Calculated properties

Q: What does vdW-DF2 give for the (11-20) face of Co3Pd3Ni [R3m] (6.5 Å film)?
A: The magnetic moment per atom is 1.01 μB/atom.

Q: What does GGA-PBEsol give for a neutral Sn-on-Ag antisite (next to 2 Ag, 8 Pd and 2 Sn) in Pd6Ag5Sn [P2/m] (24-atom cell)?
A: The density of states within about 0.4 eV of the Fermi energy is 0.307 states/eV per atom.